DFT results

The (010) face of W2MoGe2Si4 (#44) (4.9 Å thin film) was studied in DFT (PBE), where its γ_surf equals 2.03 J/m^2.

The (11-20) face of ordered Ta0.5Nb0.5Fe2Al (#166) (10.4 Å thin film) was studied in optB88-vdW (remark: doubtful: it includes the strain energy of another functional's geometry), where its γ_surf equals 2.96 J/m^2.